Calculated properties

Al₃CuAg (P3̄m1) / DFT (r2SCAN) / a-axis length 4.221 Å / unit cell dimension c 10.44 Å / volumetric mass density 5.204 g cm⁻³ / mean nearest-neighbor separation 2.510 Å / minimum atomic pair distance r_min 2.436 Å
Ga5AlSb6 (Pm), As substituting for Sb (site 5 of 6), 1 in 12 / DFT (r2SCAN) / a-axis length 7.479 Å / b lattice parameter 4.319 Å / unit cell dimension c 10.55 Å / average of the 4 shortest interatomic distances from the doping site 2.526 Å / change in cell volume per atom -1.807 %
Al₂GaP₂As (I4̄m2), Al-site Pb, 10% Pb doping / DFT (r2SCAN) / a-axis length 3.951 Å / unit cell dimension c 16.76 Å / average of the 4 shortest interatomic distances from the doping site 2.714 Å / change in cell volume per atom 2.780 %
Ta₂Hf₃S₂Se₈ (Cm) / r2SCAN+D3(BJ) / a-axis length 22.40 Å / b lattice parameter 3.607 Å / unit cell dimension c 8.864 Å
Cr₂BiAgO₈ (I4̄), Cr-site vanadium (site 1 of 2), site fraction 1/8 / DFT (r2SCAN) / a-axis length 5.067 Å / unit cell dimension c 11.64 Å / average of the 4 shortest interatomic distances from the doping site 1.725 Å / change in cell volume per atom 0.080 %
In₂Ca (P6₃/mmc), In-site Ag, 4.17% Ag doping / DFT (r2SCAN) / a-axis length 4.895 Å / unit cell dimension c 7.804 Å / average of the 10 shortest interatomic distances from the doping site 3.183 Å / change in cell volume per atom -0.465 %
HfSc₂N₃ (P3̄m1) / DFT (r2SCAN) / a-axis length 3.186 Å / unit cell dimension c 7.806 Å
Pb4Cd3SeTe6 (P-1) / DFT (r2SCAN) / a-axis length 4.465 Å / b lattice parameter 7.698 Å / unit cell dimension c 13.28 Å
MgS (P6₃mc), S-site Se (site 2 of 3), site fraction 1/24 / DFT (r2SCAN) / a-axis length 4.013 Å / unit cell dimension c 19.55 Å / average of the 4 shortest interatomic distances from the doping site 2.535 Å / change in cell volume per atom 0.612 %
layered perovskite TiSr₂O₄ / DFT (PBEsol) / a-axis length 3.871 Å / unit cell dimension c 12.49 Å [experiment: a = 3.886, c = 12.592 Å (tetragonal layered perovskite, reference powder diffraction card, X-ray diffraction)]
Zr5Te4 (I4/m), Hf substituting for Zr (7-fold site), 1 in 15 / DFT (r2SCAN) / a-axis length 10.85 Å / unit cell dimension c 3.875 Å / average of the 7 shortest interatomic distances from the doping site 2.993 Å / change in cell volume per atom -0.342 %
La2ZrPd9 (P4/mmm) / DFT (r2SCAN) / a-axis length 4.131 Å / unit cell dimension c 12.44 Å
GaZnSr (Imm2) / DFT (r2SCAN) / a-axis length 4.628 Å / b lattice parameter 7.665 Å / unit cell dimension c 7.958 Å
BaSiO3 (P212121), Sn substituting for Si, 1 in 8 / hybrid DFT (HSE06) / a-axis length 4.564 Å / b lattice parameter 5.714 Å / unit cell dimension c 12.67 Å / average of the 4 shortest interatomic distances from the doping site 1.950 Å / change in cell volume per atom 2.103 %
Hf₃Te (P1), Te-site S, site fraction 1/8 / DFT (r2SCAN) / a-axis length 5.534 Å / b lattice parameter 8.368 Å / unit cell dimension c 8.386 Å / average of the 9 shortest interatomic distances from the doping site 2.776 Å / change in cell volume per atom -1.739 %
Al₅Ni₂Co₃, slab cut parallel to the (101) plane, ~11 Å thick ({510} of the parent cubic lattice) / DFT (PBEsol) / a-axis length 2.819 Å / b lattice parameter 14.68 Å / mean nearest-neighbor separation 2.414 Å / out-of-plane distance between the outermost atoms 10.38 Å